According to ωB97M-V//ωB97X-D3(BJ), the gas-phase dissociation HfCl4(AsH3)⁻ → HfCl3(AsH3) + Cl⁻ (remark: not checked against measurements) has an energy of dissociation at 0 K of 2.62 eV.
At the ωB97M-V//ωB97X-D3(BJ) level, the gas-phase dissociation WF5(NEtMe)⁺ → WF5 + NEtMe⁺ (rearranged) (remark: not checked against measurements; the ion is at best metastable) shows an energy of dissociation at 0 K of -0.90 eV.
At the ωB97M-V//ωB97X-D3(BJ) level, the gas-phase dissociation HfCl3(Me-amd)⁻ → HfCl2(Me-amd) + Cl⁻ (Me-amd: N,N'-dimethylacetamidinato) (remark: not checked against measurements) shows an energy of dissociation at 0 K of 2.15 eV.
According to ωB97M-V//ωB97X-D3(BJ), the gas-phase unimolecular decomposition of the SiH₃(NCO) cation to SiH₂(NCO) + H⁺ (remark: not checked against measurements) has an energy of dissociation at 0 K of 6.61 eV.
According to ωB97M-V//ωB97X-D3(BJ), gas-phase fragmentation of the C₆F₁₂O⁻ anion to CF₃CFC(O)CF(CF₃)₂⁻ and atomic fluorine (parent molecule: perfluoro(2-methyl-3-pentanone)) (remark: not checked against measurements) has an energy of dissociation at 0 K of 2.85 eV.
According to ωB97M-V//ωB97X-D3(BJ), the gas-phase dissociation of the weakly bound complex BH(OH₂)⁻ into B(OH₂) and H⁻ (remark: not checked against measurements; more diffuse functions might bind the anion more) has an energy of dissociation at 0 K of 6.48 eV.
According to ωB97M-V//ωB97X-D3(BJ), gas-phase fragmentation of the IrF₃Cl⁻ anion to IrF₃⁻ and atomic chlorine (remark: not checked against measurements; a ground state's spin is unsure) has an energy of dissociation at 0 K of 4.31 eV.
At the ωB97M-V//ωB97X-D3(BJ) level, the gas-phase dissociation Sb(OMe)2⁻ → Sb(OMe)⁻ + OCH3 (remark: not checked against measurements) shows an energy of dissociation at 0 K of 2.85 eV.
At the ωB97M-V//ωB97X-D3(BJ) level, gas-phase fragmentation of the ZrCl₃(OAc)⁻ anion to ZrCl₂(OAc)⁻ and atomic chlorine (remark: not checked against measurements; a ground state's spin is unsure; spin-contaminated) shows an energy of dissociation at 0 K of 5.06 eV.
At the ωB97M-V//ωB97X-D3(BJ) level, the gas-phase dissociation AlMe2(NH2)⁻ → AlMe(NH2)⁻ + CH3 (remark: not checked against measurements; more diffuse functions might bind the anion more; the ion is at best metastable) shows an energy of dissociation at 0 K of 2.30 eV.
At the ωB97M-V//ωB97X-D3(BJ) level, the gas-phase dissociation Ni(dmamp)⁻ → Ni + dmamp⁻ (dmamp: 1-dimethylamino-2-methyl-2-propoxo) (remark: not checked against measurements; the double hybrid and the other functionals disagree; a ground state's spin is unsure) shows an energy of dissociation at 0 K of 2.06 eV.
At the ωB97M-V//ωB97X-D3(BJ) level, the gas-phase dissociation SeMe⁻ → Se⁻ + CH3 (remark: not checked against measurements) shows an energy of dissociation at 0 K of 2.37 eV.
According to ωB97M-V//ωB97X-D3(BJ), Ga(CF₃)₃⁺ → CF₃⁺ + Ga(CF₃)₂ (gas phase) (remark: not checked against measurements) has an energy of dissociation at 0 K of 1.49 eV.
At the ωB97M-V//ωB97X-D3(BJ) level, the gas-phase dissociation Ta(NH2)2⁻ → Ta(NH2) + NH2⁻ (remark: not checked against measurements) shows an energy of dissociation at 0 K of 3.94 eV.
At the ωB97M-V//ωB97X-D3(BJ) level, the gas-phase dissociation AlMeI⁺ → AlMe⁺ + I (remark: not checked against measurements) shows an energy of dissociation at 0 K of 3.10 eV.
According to ωB97M-V//ωB97X-D3(BJ), the gas-phase dissociation Si(OMe)2(OiPr)⁺ → Si(OMe)2⁺ + OiPr (remark: not checked against measurements) has an energy of dissociation at 0 K of 5.52 eV.
At the ωB97M-V//ωB97X-D3(BJ) level, the gas-phase dissociation BBr3(OMe2)⁺ → BBr2(OMe2)⁺ + Br (remark: not checked against measurements) shows an energy of dissociation at 0 K of 0.28 eV.
At the ωB97M-V//ωB97X-D3(BJ) level, the gas-phase dissociation InHMe2⁺ → InHMe + CH3⁺ (remark: not checked against measurements) shows an energy of dissociation at 0 K of 4.11 eV.
According to ωB97M-V//ωB97X-D3(BJ), the gas-phase fragmentation of precursor ion YCl₃(PH₃)⁺ to product ion YCl₃⁺ and neutral PH₃ (remark: not checked against measurements) has an energy of dissociation at 0 K of 1.65 eV.
At the ωB97M-V//ωB97X-D3(BJ) level, the reaction NbO(NH₂)⁺(g) → Nb(NH₂)⁺(g) + O(g) (remark: not checked against measurements; unsure, as CCSD(T) disagrees) shows an energy of dissociation at 0 K of 6.82 eV.
At the ωB97M-V//ωB97X-D3(BJ) level, the gas-phase dissociation Et2S⁺ → CH3CH2SCH2CH2⁺ (rearranged) + H (parent molecule: diethyl sulfide) (remark: not checked against measurements) shows an energy of dissociation at 0 K of 2.01 eV.
According to ωB97M-V//ωB97X-D3(BJ), the gas-phase dissociation TaCl4(OMe)⁺ → TaCl3(OMe) + Cl⁺ (remark: not checked against measurements) has an energy of dissociation at 0 K of 7.02 eV.
According to ωB97M-V//ωB97X-D3(BJ), the gas-phase dissociation HfEtCl2⁻ → HfCl2⁻ + C2H5 (remark: not checked against measurements) has an energy of dissociation at 0 K of 2.58 eV.
At the ωB97M-V//ωB97X-D3(BJ) level, the gas-phase fragmentation of precursor ion Si(CF₃)Cl₃⁺ to product ion SiCl₃⁺ and neutral CF₃ (remark: not checked against measurements) shows an energy of dissociation at 0 K of 0.63 eV.